r²SCAN predicts that Ba3SrBiO6 [R-3, no. 148] has a Sr quadrupolar coupling constant C_Q (absolute value) of 77.5 MHz and a max. NQR freq. (Sr) of 12.9 MHz.
r²SCAN gives Sr6CaSn3N2 [Cmmm, no. 65] a N quadrupolar coupling constant C_Q (absolute value) of 0.364 MHz and a max. NQR freq. (N) of 0.302 MHz.
r²SCAN predicts that V2ReRu [P4/mmm, no. 123] has a Re quadrupolar coupling constant C_Q (absolute value) of 261 MHz, a max. NQR freq. (Re) of 78.3 MHz, a principal EFG component V_zz at the Ru site of -1.74 ×10²¹ V/m², a Ru quadrupolar asymmetry parameter η_Q of 0.00, a Ru quadrupolar coupling constant C_Q (absolute value) of 19.4 MHz and a max. NQR freq. (Ru) of 5.82 MHz.
r2SCAN+rVV10 predicts that KNaSe3 [Cmc21, no. 36] has a Na quadrupolar coupling constant C_Q (absolute value) of 1.04 MHz and a max. NQR freq. (Na) of 0.598 MHz.
r²SCAN predicts that MoAl [P4/nmm] has an Al quadrupolar coupling constant C_Q (absolute value) of 6.48 MHz and a max. NQR freq. (Al) of 1.94 MHz.
r2SCAN+rVV10 predicts that RbLuZnS3 [Cmcm] has a Lu quadrupolar coupling constant C_Q (absolute value) of 820 MHz, a max. NQR freq. (Lu) of 174 MHz, a principal EFG component V_zz at the Zn site of -4.39 ×10²¹ V/m², a Zn quadrupolar asymmetry parameter η_Q of 0.15, a Zn quadrupolar coupling constant C_Q (absolute value) of 13.0 MHz and a max. NQR freq. (Zn) of 3.87 MHz.
r²SCAN predicts that BiAlCrO6 [P42nm] has an Al quadrupolar coupling constant C_Q (absolute value) of 2.62 MHz, a max. NQR freq. (Al) of 0.734 MHz, a principal EFG component V_zz at the Cr site of -9.61 ×10²¹ V/m², a Cr quadrupolar asymmetry parameter η_Q of 0.38, a Cr quadrupolar coupling constant C_Q (absolute value) of 34.8 MHz and a max. NQR freq. (Cr) of 17.8 MHz.
r²SCAN predicts that CsAsOF4 [P21/c, no. 14] has an As quadrupolar coupling constant C_Q (absolute value) of 44.5 MHz, a max. NQR freq. (As) of 22.8 MHz, a principal EFG component V_zz at the O site of -13.2 ×10²¹ V/m², an O quadrupolar asymmetry parameter η_Q of 0.92, an O quadrupolar coupling constant C_Q (absolute value) of 8.15 MHz and a max. NQR freq. (O) of 2.18 MHz.
r2SCAN+rVV10 predicts that ordered Hf0.5Zr0.5Bi2 [P2/m, no. 10] has a Zr quadrupolar coupling constant C_Q (absolute value) of 8.44 MHz and a max. NQR freq. (Zr) of 2.53 MHz.
r²SCAN predicts that Cr2MnIrN [Pmm2] has a N quadrupolar coupling constant C_Q (absolute value) of 0.715 MHz and a max. NQR freq. (N) of 0.701 MHz.
r²SCAN gives CmMnSbO [P4/nmm] a Sb quadrupolar coupling constant C_Q (absolute value) of 38.9 MHz, a max. NQR freq. (Sb) of 11.6 MHz, a principal EFG component V_zz at the O site of -0.34 ×10²¹ V/m², an O quadrupolar asymmetry parameter η_Q of 0.33, an O quadrupolar coupling constant C_Q (absolute value) of 0.212 MHz and a max. NQR freq. (O) of 0.062 MHz.
r²SCAN predicts that Sc2PdAl [P4/mmm] has a Pd quadrupolar coupling constant C_Q (absolute value) of 59.9 MHz, a max. NQR freq. (Pd) of 18.0 MHz, a principal EFG component V_zz at the Al site of -0.13 ×10²¹ V/m², an Al quadrupolar asymmetry parameter η_Q of 0.00, an Al quadrupolar coupling constant C_Q (absolute value) of 0.450 MHz and a max. NQR freq. (Al) of 0.135 MHz.
r2SCAN+U+rVV10 predicts that Na4MnCl6F [I-4m2] has a Mn quadrupolar coupling constant C_Q (absolute value) of 48.5 MHz, a max. NQR freq. (Mn) of 14.5 MHz, a principal EFG component V_zz at the F site of 0.38 ×10²¹ V/m² and a F quadrupolar asymmetry parameter η_Q of 0.00.
r2SCAN+U predicts that BiGa2CrO6 [C2/c, no. 15] has a Ga quadrupolar coupling constant C_Q (absolute value) of 27.1 MHz, a max. NQR freq. (Ga) of 13.8 MHz, a principal EFG component V_zz at the Cr site of -2.01 ×10²¹ V/m², a Cr quadrupolar asymmetry parameter η_Q of 0.40, a Cr quadrupolar coupling constant C_Q (absolute value) of 7.29 MHz and a max. NQR freq. (Cr) of 3.74 MHz.
r²SCAN gives MgZn2MnS4 [I-42m] a Zn quadrupolar coupling constant C_Q (absolute value) of 2.07 MHz, a max. NQR freq. (Zn) of 0.620 MHz, a principal EFG component V_zz at the Mn site of -1.20 ×10²¹ V/m², a Mn quadrupolar asymmetry parameter η_Q of 0.01, a Mn quadrupolar coupling constant C_Q (absolute value) of 9.54 MHz and a max. NQR freq. (Mn) of 2.86 MHz.
r²SCAN gives CsNa2Y2(BO3)(PO4)2 [Cmcm, no. 63] a B quadrupolar coupling constant C_Q (absolute value) of 2.54 MHz, a max. NQR freq. (B) of 1.27 MHz, a principal EFG component V_zz at the P site of 0.68 ×10²¹ V/m² and a P quadrupolar asymmetry parameter η_Q of 0.84.